free-standing (111) slab of polar orthorhombic (Pca21) HfO2 with 8 cation layers, polar axis [001], adsorbed species: OH⁻ (positive face) and H⁺ (negative face), 1 each per 45 Å²
functional: LDA on r2SCAN+rVV10 geometries
remark: not checked against measurements
γ_surf (mean of both faces, relative to the crystal and free H2O at 0 K): 1.17 J m⁻²
formation energy relative to monoclinic P21/c bulk and gas-phase H2O at 0 K: 253.8 meV per cation
bulk energy difference ΔE, parent phase minus monoclinic (P21/c) phase: 48.6 meV per cation
H2O adsorption energy per pair of charges placed on the faces, relative to the clean slab (negative if exothermic): -3.448 eV